Computed values

PbSnSSe (space group P2/m, No. 10), -1% strain applied along the [100] axis
functional: B3LYP
calculated E_g: 0.34 eV

Al₃BN₂As₂ (space group P3m1, No. 156)
functional: PBEsol
calculated E_g: 0.00 eV

Al₈P₃As₄Sb (space group Pm, No. 6)
functional: GW (G0W0@r2SCAN)
calculated E_g: 1.63 eV

VO (space group P-62m)
functional: PBEsol
calculated E_g: 0.00 eV

copper(I) dicyanamide (CuC₂N₃) (space group Cmcm, No. 63)
functional: r2SCAN+D3(BJ)
calculated E_g: 2.35 eV

tantalum pentoxide (Ta₂O₅) (space group Cmmm, No. 65), +2.4% equibiaxial strain in (010), other strain components zero
functional: DD-RSH-CAM
calculated E_g: 4.28 eV
experiment: Ta2O5 (phase not stated): band gap 4.0 eV (n-type)

indium tantalate (InTaO₄) (space group Pnc2, No. 30)
functional: DD-PBE0
calculated E_g: 5.50 eV

InGa₃Al₂Sb₆ (space group Pmm2, No. 25)
functional: HSE06
calculated E_g: 0.90 eV